| compound | symmetry | theory | remark | result |
|---|---|---|---|---|
| tetragonal NiCuZn5 | P4/mmm, #123 | r²SCAN | - | incompressibility 111 GPa |
| tetragonal NbVCu2Si4 | P4mm, #99 | r²SCAN | - | principal component of the electric field gradient at the niobium site -1.90 ×10²¹ V/m²; ηQ(Nb) 0.00; size of the Nb NMR quadrupolar coupling CQ 14.7 MHz; Nb NQR frequency ν_NQR (highest line) 2.45 MHz; principal component of the electric field gradient at the vanadium site -2.85 ×10²¹ V/m²; ηQ(V) 0.00 |
| monoclinic Cu(NH3)2CO3 | P2_1/c, #14 | r2SCAN+rVV10 | - | pressure coefficient of the band gap dE_g/dP 2.5 meV/GPa; calculated band-gap deformation potential dE_g/d ln V -0.08 eV; calculated rate of change of the minimum vertical gap with the natural logarithm of volume -0.08 eV; d(log moment)/d(log volume) 0.05; K 29.6 GPa |
| Sr2IrCu | R3m | r2SCAN+rVV10 | - | second-order elastic constant C11 89.1 GPa; second-order elastic constant C12 35.2 GPa; second-order elastic constant C13 10.6 GPa; second-order elastic constant C33 36.4 GPa; second-order elastic constant C44 4.7 GPa; second-order elastic constant C14 2.0 GPa |
| monoclinic Ba3AgO | C2/m, #12 | r2SCAN+rVV10 | - | shear elastic modulus 4.9 GPa; elastic modulus (E) 13.5 GPa; ν 0.38; mass per unit volume 4.74 g/cm³; K 17.4 GPa; universal anisotropy index A^U 6.1 |
| monoclinic Rb3CuCd2F9 | C2/m, #12 | r2SCAN+U | - | energy above the convex hull 7 meV atom⁻¹; mass per unit volume 4.98 g/cm³ |
| monoclinic Ba4Pt2Bi5 | P2/m, #10 | r2SCAN+rVV10 | - | ⟨V_Bader⟩(Ba) 28.7 Å3; ⟨V_Bader⟩(Pt) 30.3 Å3; ⟨V_Bader⟩(Bi) 40.1 Å3 |
| monoclinic Hf3ZrPt4 | Pm, #6 | r²SCAN | - | absorption cross section per unit volume of a small sphere in water from 400 to 700 nm 14 μm²/μm³; absorption cross section per unit volume of a small sphere in water from 700 to 1350 nm 5.8 μm²/μm³ |
| trigonal PbHoInBr6 | P-31c, #163 | HSE06 | 4f levels left out | calculated minimum direct band gap 3.78 eV |
| rhombohedral MgPdF6 | R-3, #148 | GW (G0W0 from r2SCAN) | - | calculated bandgap 5.71 eV |
| C7H6K3N3O4PbS3 | P21/m | r2SCAN shifted to the HSE06 gap with spin–orbit coupling | - | photon energy hν at the 1 per micron onset of direct absorption 4.29 eV; calculated absorption edge offset above Eg 0.03 eV; photon energy hν at the 10 per micron onset of direct absorption 4.47 eV; direct contribution to the absorption coefficient at 589 nm 0.00 per μm; theoretical maximum power conversion efficiency of a 0.5 μm thick solar cell from direct absorption 0.0 % |
| TaRhGa2 | P4/mmm | r²SCAN | - | ⟨q_Bader⟩(Ta) 0.56 e; ⟨q_Bader⟩(Rh) -0.76 e; ⟨q_Bader⟩(Ga) 0.10 e |